Computed values

1. F4In2Pb, neutral Vac_Pb in a sheet, vs. pure elements, 28 atoms/cell: vdW-DF2 (remark: doubtful: it includes the strain energy of another functional's geometry) defect formation enthalpy ΔH_f 4.5 eV
2. BeCl4Cu2 in I-42m, neutral Vac_Cu, vs. pure elements, 35 atoms/cell: DFT (r2SCAN) defect formation enthalpy ΔH_f -0.1 eV
3. P2Ru2Sr in I4/mmm, neutral B_i, vs. pure elements, 25 atoms/cell: PET-OMat-S (machine-learned potential) defect formation enthalpy ΔH_f 1.2 eV
4. ordered Cd0.25Zn0.75S0.5Se0.5 in Pm, neutral Zn_Cd, vs. pure elements, 32 atoms/cell: SevenNet-l3i5 (machine-learned potential) defect formation enthalpy ΔH_f -0.2 eV